DFT results

Q: What does r2SCAN meta-GGA give for HfTaN2 [P63/mmc]?
A: The formation energy per atom is -1.47 eV per atom.